Computed values

* additional nickel atom in the amorphous La₂O₃ matrix, ε_F = E_g/2, referenced to the VBM: r²SCAN+rVV10 on r²SCAN geometries (remark: not checked against measurements; a learned potential made the glass) energetically favored charge state 1 e
* additional cobalt atom in the amorphous MgSiO₃ matrix, ε_F = E_g/2, referenced to the VBM: DFT (r2SCAN) (remark: not checked against measurements; a learned potential made the glass) energetically favored charge state 1 e
* single Rh impurity atom in glassy SiOₓ with x = 1.75, ε_F = E_g/2, referenced to the VBM: HSE06 on r²SCAN geometries (remark: not checked against measurements; the glass is a bond-switching model) energetically favored charge state 0.00 e
* GaN (P6₃mc, hexagonal), Na substituting for Ga at an a-type threading edge dislocation (TED), Burgers vector 1/3⟨11-20⟩, line along [0001], glide plane (1-100), core structure: 5/7 ring, one defect per 10.4 Å of line: HSE06 on r²SCAN geometries (remark: not checked against measurements) thermodynamically stable defect charge state at the core, E_F at 51% of the band gap above the VBM 1 e, thermodynamically stable defect charge state in bulk, E_F at 51% of the band gap above the VBM -2 e, +1/0 charge-state transition energy at the dislocation core, referenced to the bulk valence band edge 1.73 eV, 0/-2 charge-state transition energy at the dislocation core, referenced to the bulk valence band edge 1.98 eV, bulk defect level (+1/0) above E_v 0.51 eV, bulk defect level (0/-1) above E_v 0.97 eV